Calculated properties

- AlPd$_{4}$Sr$_{4}$ [P4$_{2}$/n, #86]: r2SCAN interband ε$_{2}$ at 0.5 eV 70, interband ε$_{2}$ at 0.75 eV 39, interband ε$_{2}$ at 1 eV 28, interband ε$_{2}$ at 1.25 eV 21, interband ε$_{2}$ at 1.5 eV 14, interband ε$_{2}$ at 2 eV 10
- BiOSe [I4/mmm]: GW (G0W0@r2SCAN) calculated VBM–CBM gap 1.1 eV